According to VASP (PBEsol), Mg-doped GaP (1×10¹³ cm⁻³) under +0.6% strain has an E_bind of 42.7 meV, a square root of the mean-square radius of 2.61 nm and a freeze-out temperature of 49.4 K. According to VASP (r2SCAN), silicon containing 3.5×10¹³ gallium atoms/cm³ and strained by +0.42% has an E_bind of 41.7 meV, a square root of the mean-square radius of 2.58 nm and a freeze-out temperature of 54.6 K.